isolated Ne⁰–Se⁰ atom pair, lowest-energy electronic solution found, interaction potential in units of the bare nucleus–nucleus Coulomb energy
functional: scalar-relativistic r2SCAN
remark: not checked against measurements
screening function Φ(R = 0.45 Å): 0.0863
screening function Φ(R = 0.5 Å): 0.0711
screening function Φ(R = 0.6 Å): 0.0500
screening function Φ(R = 0.7 Å): 0.0349
screening function Φ(R = 0.8 Å): 0.0235
screening function Φ(R = 0.9 Å): 0.0157

Al₂O₃ layer on the (0001) surface of GaN, Ga atom (bonded to 1 H at 1.54 Å and 3 N at 1.96 to 1.97 Å; 0.9 Å into the GaN from the interface at the Ga face (0001) of GaN) in a stack
functional: HSE06 ΔSCF
remark: atoms' shifts narrowly missed their lab check; one small model of the interface; the glass has partly ordered
Ga 2p CLS vs. mean BE inside GaN: -0.31 eV

InGaZnO₄ [#10], Fᵢ center, Ga/Zn order: rows, defect charge: 0, electron spin S: 1/2, approx. point group: Cs
functional: PBEsol on HSE06 geometries
spin population summed over all F atoms: 0.04 electrons
spin population summed over all Ga atoms: -0.01 electrons
spin population summed over all In atoms: 0.00 electrons
spin population summed over all O atoms: 0.94 electrons
spin population summed over all Zn atoms: 0.03 electrons

beta-Si₃N₄, Rh_Si center, defect charge of +1
functional: DFT (r2SCAN)
remark: such values missed their lab check; the frozen core may make Si's shifts 10 to 20% too large
initial-state Si 2p BE shift vs. pristine bulk (one atom, 2.9 Å from defect center): 0.74 eV
mean initial-state Si 2p binding energy shift of 2 atoms at 3.0 Å from the defect centre, relative to the pristine crystal: 0.37 eV
mean Si 2p BE shift vs. defect-free bulk in the initial-state approximation (2 atoms 3.1 Å from the defect centre, lower-valued of 2 groups at this distance): 0.40 eV
initial-state Si 2p core-level shift (CLS, binding-energy scale) from pristine bulk for one atom in the shell 3.1 Å from the defect center, higher in value of the shell's 2 site classes: 0.64 eV
mean initial-state Si 2p binding energy shift of 2 atoms at 3.2 Å from the defect centre, relative to the pristine crystal: 0.43 eV